Crystal	Space group	System	Functional	Remark	Result
red lead (Pb3O4)	-	Cr_{Pb} center (6-fold site), 1 in 12	DFT-PBEsol	-	total spin moment per cell 2 μ_B; max. atomic spin moment ms 1.669 μ_B
La3In2Ga2	C2/m, monoclinic	-	optPBE-vdW	-	density of states N(E) averaged over approximately EF ± 0.2 eV 0.840 states/eV per atom
SiTe	R-3m, rhombohedral	two-dimensional crystal, 2 layers	DFT (LDA)	-	cleavage energy 0.2 J m-2
BaSr2ReO6	I4/m, tetragonal	-	DFT-r2SCAN	-	net spin moment 0.1 μB/atom
ordered In0.5Al0.5Sb(010) surface	Cm, monoclinic	8.4 Å film	MACE-MPA-0 (machine-learned potential)	-	surface energy per unit area 0.2 J m-2
Sc2TeSe	R-3m	(10-10) surface, 11.4 Å film	DFT-HSE06	doubtful: it includes the strain energy of another functional's geometry	surface energy per unit area 0.8 J m-2
TaW2Mo	P4mm	(110) surface, 4.5 Å film	SG4	-	density of states N(E) averaged over approximately EF ± 0.2 eV 1.195 states/eV per atom
Ba3MgY3Se8	R-3m, rhombohedral	P_{Se} center (6-fold site), 1 in 16	r2SCAN+SOC	doubtful: it includes the strain energy of another functional's geometry	energy of substitution 0.8 eV